Within HSE06 on r²SCAN geometries, an O atom (bonded to 2 In and 1 Zn; 3.26 Å from the defect) at interstitial H (charge -1; as H on metal; nearest metals Zn at 1.6 Å, In at 2.5 Å, Zn at 2.7 Å, Zn at 3.0 Å and In at 3.1 Å) in amorphous InGaZnO4 of low density (4.75 g/cm³) (remark: such values missed their lab check; a learned potential made the glass; usually not the lowest form at this charge; includes a lasting rearrangement of the glass) is found to have a ¹⁷O quadrupole coupling constant (C_Q) of 5.02 MHz.